Calculated properties

surface-hydroxylated m-ZrO2(-111) (4.5 OH_br/nm²), surface Zr atom (bonded to 6 O, and to S of the adsorbate; 1.6 Å below the adsorbate-free surface's top heavy atom) beside intact adsorbed EtSH, surface coverage 0.75 nm⁻² | r2SCAN+rVV10 (remark: at best metastable, as a reacted form is lower) | d_min(Zr–O): 2.03 Å | length of the longest zirconium–oxygen bond: 2.33 Å | Zr–S bond length to the adsorbate: 2.90 Å